First-principles data

crystal & system & method & remark & result \\
\hline
amorphous-phase Nb$_{2}$O$_{5}$ & reaction Nb-O + H2 → Nb-H + H-O of one molecule with one Nb-O bond, single site chosen for a low-energy TS and product: bond length 1.88 Å, Nb under attack bound to 5 O, departing O bound to 2 Nb with a bond angle of 99° & PBE0-D3(BJ) on r2SCAN+rVV10 geometries & a learned potential made the glass & computed supercell bandgap at the Γ point prior to insertion of the molecule 4.87 eV; computed supercell band gap at Γ with the unreacted molecule nearby 4.89 eV \\
amorphous-phase GeO$_{2}$ & reaction Ge-O + HCl → Ge-Cl + H-O of one molecule with one Ge-O bond, for cleavage of one 1.75 Å bond selected for a low transition-state energy, where the attacked Ge has 4 O neighbors and the departing O has 2 Ge neighbors, with an Ge–O–Ge angle of 128° & PBE0-D3(BJ) on r2SCAN+rVV10 geometries & a learned potential made the glass & computed supercell bandgap at the Γ point prior to insertion of the molecule 6.01 eV; computed supercell band gap at Γ with the unreacted molecule nearby 5.38 eV; computed E$_{g}$(Γ) of the product cell 5.89 eV \\
amorphous Zr2Al2O7 & reaction Zr-O + HBr → Zr-Br + H-O of one molecule with one Zr-O bond, at one 2.03 Å bond picked for a low transition state, with the attacked Zr bonded to 7 O, and the leaving O to 1 Al and 2 Zr at angles of 104° and 129° to the bond & PBE0-D3(BJ) on r2SCAN+rVV10 geometries & a learned potential made the glass; the molecule falls apart with no barrier; the attacked bond doesn't fully break & computed E$_{g}$(Γ) of the product cell 5.46 eV \\
amorphous GeS2 & reaction S-S + H2O → S-OH + H-S of one molecule with one S-S bond, at one 2.06 Å bond picked as typical, with the attacked S bonded to 1 S and 1 Ge, and the leaving S to 1 S and 1 Ge at an angle of 102° to the bond & r2SCAN+rVV10 & a learned potential made the glass & computed supercell bandgap at the Γ point prior to insertion of the molecule 1.48 eV; computed supercell band gap at Γ with the unreacted molecule nearby 1.55 eV; computed E$_{g}$(Γ) of the product cell 1.46 eV \\
amorphous-phase Hf$_{2}$Si$_{2}$O$_{5}$N$_{2}$ & reaction Si-O + NH3 → Si-NH2 + H-O of one molecule with one Si-O bond, a single Si–O bond of 1.61 Å picked for a low-lying TS, where the attacked Si has 3 O and 1 N neighbours and the leaving O has 1 Si and 1 Hf, inclined at 166° to the bond & PBE0-D3(BJ) on r2SCAN+rVV10 geometries & a learned potential made the glass; the attacked bond doesn't fully break & computed E$_{g}$(Γ) of the product cell 4.93 eV \\
amorphous-phase MgSiO$_{3}$ & reaction Mg-O + HCl → Mg-Cl + H-O of one molecule with one Mg-O bond, one representative site: d(Mg–O) = 2.35 Å, attacked Mg neighbors 6 O, leaving O neighbors 1 Si + 3 Mg, ∠Mg–O–X = 79°, 113°, 126° from this bond & PBE0-D3(BJ) on r2SCAN+rVV10 geometries & a learned potential made the glass; the molecule splits at another bond first & computed E$_{g}$(Γ) of the product cell 6.03 eV \\
amorphous-phase GeSe$_{2}$ & reaction Ge-Se + HBr → Ge-Br + H-Se of one molecule with one Ge-Se bond, at one 2.51 Å bond picked as typical, with the attacked Ge bonded to 3 Se and 1 Ge, and the leaving Se to 3 Ge at angles of 105° and 111° to the bond & PBE0-D3(BJ) on r2SCAN+rVV10 geometries & a learned potential made the glass; the highest of 2 saddles; a higher saddle may lie on the way & computed electronic gap of the cell at k = 0 in the transition state (TS) 2.28 eV \\
amorphous ZnSnO3 & reaction Zn-O + NH3 → Zn-NH2 + H-O of one molecule with one Zn-O bond, at one 2.09 Å bond picked as typical, with the attacked Zn bonded to 4 O, and the leaving O to 2 Sn and 1 Zn at angles of 95° and 140° to the bond & PBE0-D3(BJ) on r2SCAN+rVV10 geometries & a learned potential made the glass & computed supercell bandgap at the Γ point prior to insertion of the molecule 3.13 eV; computed supercell band gap at Γ with the unreacted molecule nearby 3.15 eV; computed electronic gap of the cell at k = 0 in the transition state (TS) 2.88 eV; computed E$_{g}$(Γ) of the product cell 3.21 eV \\
hydrogenated amorphous SiCN with 21 atomic percent hydrogen (simulated as Si$_{46}$N$_{32}$C$_{26}$H$_{28}$) & reaction Si-H + HCl → Si-Cl + H2 of one molecule with one Si-H bond, evaluated at one typical 1.5 Å bond, with the attacked Si centre forming one Si–H bond (1.50 Å) and three Si–C bonds (1.78, 1.82, 1.97 Å), and the displaced H linked to 1 Si & PBE0-D3(BJ) on r2SCAN+rVV10 geometries & the glass is a bond-switching model; this glass's gap and easiest reactions may be those of defects & computed supercell bandgap at the Γ point prior to insertion of the molecule 3.17 eV; computed supercell band gap at Γ with the unreacted molecule nearby 3.19 eV; computed electronic gap of the cell at k = 0 in the transition state (TS) 2.71 eV; computed E$_{g}$(Γ) of the product cell 3.21 eV \\
a-SiBCN containing 8 at.% H (Si$_{28}$B$_{24}$N$_{54}$C$_{8}$H$_{10}$ cell) & reaction B-C + HBr → B-Br + H-C of one molecule with one B-C bond, attack at B bearing 1 N and 2 C, at one 1.72 Å bond selected for a low-energy TS, leaving C attached to 4 B with its other bonds at 87°, 109° and 119° to this one & PBE0-D3(BJ) on r2SCAN+rVV10 geometries & the glass is a bond-switching model; this glass's gap and easiest reactions may be those of defects & computed supercell bandgap at the Γ point prior to insertion of the molecule 3.82 eV \\
amorphous-phase GeSe & reaction Ge-Se + CH3OH → Ge-OCH3 + H-Se of one molecule with one Ge-Se bond, at one 2.41 Å bond picked for a low transition state and for a low product, with the attacked Ge bonded to 1 Se and 3 Ge, and the leaving Se to 2 Ge at an angle of 113° to the bond & PBE0-D3(BJ) on r2SCAN+rVV10 geometries & a learned potential made the glass; the attacked bond doesn't fully break & computed electronic gap of the cell at k = 0 in the transition state (TS) 1.93 eV; computed E$_{g}$(Γ) of the product cell 2.00 eV \\